Simulation summary

At the HSE level, Ba2LaBiO6 (space group R-3) (remark: doubtful) shows a hole mass (harmonic mean over directions) of 1.094 m_e.

At the GGA-PBEsol level, Ti2Pt2SnSi (space group P-4m2) shows a formation energy of -0.90 eV per atom.

According to LDA, NaBrCl2 (space group R-3m) has a lowest optical phonon at the zone centre (negative if imaginary) of -40.78 cm⁻¹, a mean electronic relative permittivity of 4.014, a long-wavelength refractive index (mean over directions) of 2.003 and a birefringence (extraordinary less ordinary index) of 0.735.

At the r2SCAN+D4 level, Ba2CN2Br2 (space group C2/m) shows a lowest optical phonon at the zone centre (negative if imaginary) of 62.43 cm⁻¹, a mean electronic relative permittivity of 3.209 and a long-wavelength refractive index (mean over directions) of 1.791.

According to r2SCAN0, Li2Ga2Se3Te (space group C2) has a theoretical band gap of 3.85 eV.

At the GGA-PBEsol level, In2GaTe3 (space group P-3m1) shows a phonon-limited resistivity at 300 K of 22.6 μΩ cm.

According to rVV10, Ti3Co2Cu (space group P4/mmm) has a density of states within about 0.4 eV of the Fermi level of 1.165 states/eV per atom, a spin polarisation near the Fermi level of 14.84 % and a largest spin moment on one atom of 0.875 μB.

According to RPA@r2SCAN, Ba2ScAuO6 (space group Fm-3m) has a formation energy of -2.28 eV per atom.

According to HSE, La3RuSb (space group Pm-3m) has an elastic Debye temperature of 193.8 K.

At the r2SCAN+rVV10 level, W2Nb2SSe7 (space group P3m1) shows a formation energy of -0.83 eV per atom.

According to GGA-PBEsol, YAuP (space group P-6m2) has an elastic Debye temperature of 294.1 K.

At the PBEsol+SOC level, MnGeO3 (space group Pmma) (remark: not the ground state) shows a density of states within about 0.2 eV of the Fermi level of 0.150 states/eV per atom, a largest spin moment on one atom of 4.339 μB and a largest orbital moment on one atom, in size of 0.001 μB. When MnGeO3 (orthopyroxene (enstatite type), Pbca) is measured, the ordered moment is 4.37 μB (for Mn, 1.1 K, first Mn sublattice, neutron diffraction).

According to r²SCAN, NaCu2 (space group Fd-3m) has a theoretical band gap of 0.00 eV.

According to r²SCAN, Cs4Au2SbP (space group Amm2) has a density of 5.747 g/cm³, a mean distance to the nearest neighbour of 3.068 Å, a lattice constant a of 7.038 Å, a lattice constant b of 11.38 Å, a lattice constant c of 7.783 Å and a mean distance from Sb to its 2 nearest neighbours of 2.681 Å.

At the HSE03+SOC level, La2InSi2 (space group Immm) shows a density of states within about 0.2 eV of the Fermi level of 0.503 states/eV per atom.

According to r²SCAN, Ti2MoRu (space group Fm-3m) (remark: without LO-TO splitting) has a highest zone-center phonon of 270 cm⁻¹.

At the GGA-PBEsol level, Na2LiS3 (space group Cm) shows an electron effective mass of 0.64 electron masses.

At the GGA-PBEsol level, CaZn2GaSi (space group I-4m2) shows a density of states within about 0.2 eV of the Fermi level of 0.229 states/eV per atom, a Drude plasma energy (mean over directions) of 5.554 eV, a Drude plasma energy (in the basal plane) of 6.596 eV, a Drude plasma energy (along c) of 2.357 eV, a resistivity times mean free path, ρλ (mean over directions) of 16.57 10⁻¹⁶ Ω m² and a resistivity times mean free path, ρλ (in the basal plane) of 12.18 10⁻¹⁶ Ω m².

According to SG4, SnSbAs2 (space group Cm) has a formation energy of -0.05 eV per atom.

At the r²SCAN level, KCuCdS2 (space group Cmme) shows a formation energy of -0.85 eV per atom.

According to GGA-PBEsol, MoRh2Al (space group P4/mmm) has a phonon-limited resistivity at 300 K of 8.8 μΩ cm.

At the SevenNet-l3i5 (machine-learned potential) level, Ti6Zn2Al3In (space group I4mm) shows a formation energy of -0.36 eV per atom.

At the DD-r2SCANH level, InAl3PAs3 (space group Pmm2) shows a theoretical band gap of 2.15 eV.

According to r²SCAN, Sn2S3Se (space group Ima2) (-3% biaxial strain in the (001) plane) has a lowest optical phonon at the zone centre (negative if imaginary) of 57.84 cm⁻¹, a mean lattice thermal conductivity at 300 K of 6.024 W/(m K) and a mean lattice thermal conductivity at 300 K with a single isotope of each element of 6.120 W/(m K).